{"formula": "hexagonal intermetallic LaZnSn", "sg": "P63/mmc", "xc": "r2SCAN meta-GGA", "La-5d N(E_F) per eV per La atom": 0.30, "La-4f N(E_F) per eV per La atom": 0.025, "Zn-3d N(E_F) per eV per Zn atom": 0.004, "Sn-5s N(E_F) per eV per Sn atom": 0.003, "Sn-5p N(E_F) per eV per Sn atom": 0.057}
{"formula": "hexagonal hafnium zirconium nitride (Hf3ZrN4)", "sg": "P63/mmc", "xc": "r2SCAN meta-GGA", "Hf-5d N(E_F) per eV per Hf atom": 0.36, "Zr-4d N(E_F) per eV per Zr atom": 0.21, "N-2p N(E_F) per eV per N atom": 0.073}
{"formula": "LaCu4As3", "sg": "P4/mmm", "xc": "r2SCAN meta-GGA", "La-5d N(E_F) per eV per La atom": 0.34, "La-4f N(E_F) per eV per La atom": 0.10, "Cu-3d N(E_F) per eV per Cu atom": 0.16, "As-4s N(E_F) per eV per As atom": 0.020, "As-4p N(E_F) per eV per As atom": 0.46}
{"formula": "tetragonal intermetallic La2Mg2Ru", "sg": "I4/mmm", "xc": "r2SCAN meta-GGA", "La-5d N(E_F) per eV per La atom": 0.85, "La-4f N(E_F) per eV per La atom": 0.10, "Ru-4d N(E_F) per eV per Ru atom": 0.49}
{"formula": "Y5NiIn2", "sg": "Pbam", "xc": "r2SCAN meta-GGA", "Y-4d N(E_F) per eV per Y atom": 0.79, "Ni-3d N(E_F) per eV per Ni atom": 0.42, "In-5s N(E_F) per eV per In atom": 0.017, "In-5p N(E_F) per eV per In atom": 0.50}
{"formula": "MnFe2B4", "sg": "Immm", "xc": "r2SCAN meta-GGA", "Mn-3d N(E_F) per eV per Mn atom": 0.40, "Fe-3d N(E_F) per eV per Fe atom": 0.53, "B-2p N(E_F) per eV per B atom": 0.067}
{"formula": "tetragonal intermetallic CaZnIn5", "sg": "P4/mmm", "xc": "r2SCAN meta-GGA", "Ca-3d N(E_F) per eV per Ca atom": 0.31, "Zn-3d N(E_F) per eV per Zn atom": 0.014, "In-5s N(E_F) per eV per In atom": 0.10, "In-5p N(E_F) per eV per In atom": 0.29}
{"formula": "orthorhombic intermetallic Mg2CuGa3", "sg": "Pmm2", "xc": "r2SCAN meta-GGA", "Cu-3d N(E_F) per eV per Cu atom": 0.086, "Ga-4s N(E_F) per eV per Ga atom": 0.079, "Ga-4p N(E_F) per eV per Ga atom": 0.35}
{"formula": "PdPtAu", "sg": "P3m1", "xc": "r2SCAN meta-GGA", "Pd-4d N(E_F) per eV per Pd atom": 1.44, "Pt-5d N(E_F) per eV per Pt atom": 1.31, "Au-5d N(E_F) per eV per Au atom": 0.23}
{"formula": "rhombohedral silver lead iridium oxide (AgPb2IrO6)", "sg": "R3", "xc": "r2SCAN meta-GGA", "Ag-4d N(E_F) per eV per Ag atom": 0.14, "Pb-6s N(E_F) per eV per Pb atom": 0.055, "Pb-6p N(E_F) per eV per Pb atom": 0.046, "Ir-5d N(E_F) per eV per Ir atom": 0.79, "O-2p N(E_F) per eV per O atom": 0.16}
{"formula": "tetragonal strontium niobium arsenide (SrNb2As2)", "sg": "I4/mmm", "xc": "r2SCAN meta-GGA", "Sr-4d N(E_F) per eV per Sr atom": 0.093, "Nb-4d N(E_F) per eV per Nb atom": 0.71, "As-4s N(E_F) per eV per As atom": 0.026, "As-4p N(E_F) per eV per As atom": 0.16}
{"formula": "tetragonal intermetallic SrMgAu2Al", "sg": "I-4m2", "xc": "r2SCAN meta-GGA", "Sr-4d N(E_F) per eV per Sr atom": 0.72, "Au-5d N(E_F) per eV per Au atom": 0.082, "Al-3p N(E_F) per eV per Al atom": 0.76}
{"formula": "monoclinic intermetallic V4W4Mo3", "sg": "C2/m", "xc": "r2SCAN meta-GGA", "V-3d N(E_F) per eV per V atom": 0.65, "W-5d N(E_F) per eV per W atom": 0.28, "Mo-4d N(E_F) per eV per Mo atom": 0.31}
{"formula": "TiPd4", "sg": "I4/m", "xc": "r2SCAN meta-GGA", "Ti-3d N(E_F) per eV per Ti atom": 2.06, "Pd-4d N(E_F) per eV per Pd atom": 0.47}
{"formula": "LaMnGe2", "sg": "P21/m", "xc": "r2SCAN meta-GGA", "La-5d N(E_F) per eV per La atom": 0.63, "La-4f N(E_F) per eV per La atom": 0.11, "Mn-3d N(E_F) per eV per Mn atom": 0.66, "Ge-4s N(E_F) per eV per Ge atom": 0.053, "Ge-4p N(E_F) per eV per Ge atom": 0.24}
{"formula": "orthorhombic Ba6PS4", "sg": "Cmcm", "xc": "r²SCAN+rVV10", "Ba-5d N(E_F) per eV per Ba atom": 0.29, "P-3p N(E_F) per eV per P atom": 0.061, "S-3p N(E_F) per eV per S atom": 0.017}
{"formula": "Zn13In", "sg": "Fm-3c", "xc": "r2SCAN meta-GGA", "Zn-3d N(E_F) per eV per Zn atom": 0.004, "In-5s N(E_F) per eV per In atom": 0.10, "In-5p N(E_F) per eV per In atom": 0.31}
{"formula": "tetragonal intermetallic Nb4Ir5Al", "sg": "P4/mmm", "xc": "r2SCAN meta-GGA", "Nb-4d N(E_F) per eV per Nb atom": 0.95, "Ir-5d N(E_F) per eV per Ir atom": 0.38, "Al-3p N(E_F) per eV per Al atom": 0.11}
{"formula": "tetragonal intermetallic LaZn2In2", "sg": "I4/mmm", "xc": "r2SCAN meta-GGA", "La-5d N(E_F) per eV per La atom": 0.62, "La-4f N(E_F) per eV per La atom": 0.088, "Zn-3d N(E_F) per eV per Zn atom": 0.008, "In-5s N(E_F) per eV per In atom": 0.030, "In-5p N(E_F) per eV per In atom": 0.23}
{"formula": "rhombohedral Ag4GeSb3Te8", "sg": "R-3m", "xc": "r²SCAN+rVV10", "Te-5p N(E_F) per eV per Te atom": 0.32}
{"formula": "MnNi5Se", "sg": "P4/mmm", "xc": "r2SCAN meta-GGA", "Mn-3d N(E_F) per eV per Mn atom": 0.063, "Ni-3d N(E_F) per eV per Ni atom": 0.52, "Se-4p N(E_F) per eV per Se atom": 0.12}
{"formula": "cubic antiperovskite CMgNi3", "xc": "r2SCAN meta-GGA", "Ni-3d N(E_F) per eV per Ni atom": 1.18, "C-2p N(E_F) per eV per C atom": 0.62}
{"formula": "CuP", "sg": "Cmcm", "xc": "r2SCAN meta-GGA", "Cu-3d N(E_F) per eV per Cu atom": 0.12, "P-3p N(E_F) per eV per P atom": 0.31}
{"formula": "hexagonal intermetallic Ca2NbIr3", "sg": "P63/mmc", "xc": "r2SCAN meta-GGA", "Ca-3d N(E_F) per eV per Ca atom": 0.19, "Nb-4d N(E_F) per eV per Nb atom": 0.91, "Ir-5d N(E_F) per eV per Ir atom": 0.44}